DFT results

* TiAl3-type InPd₃ (I4/mmm), iridium-on-indium substitution, 1 in every 8 substituted: hybrid DFT (HSE06) N(E) within ~0.4 eV of EF 0.409 states/eV per atom
* BiIn₅Ag₂Ni₂ (P3m1): DFT (PBEsol) N(E) within ~0.4 eV of EF 0.424 states/eV per atom